formula, space group, method, remark, formation energy [eV/atom]
Au3Cu5Sn8, P-3m1, PW91, doubtful: it includes the strain energy of another functional's geometry, -0.1
Fe3NiB4, "Cm, No. 8", r2SCAN+rVV10, doubtful: it includes the strain energy of another functional's geometry, -0.2